Computed values

Task: estimate the DFT (r2SCAN) result for Gd_Y in scheelite-type YVO4 (1-in-4 replacement).
Answer: substitution energy 0.30 eV